Calculated properties

DD-r2SCANH gives tetragonal Rb2CrF5 (P4/mmm) a computed max. energy gap near E_F of 10.21 eV, a computed highest occupied to lowest unoccupied eigenvalue gap of 10.21 eV and a maximum local spin moment of 2.607 Bohr magnetons.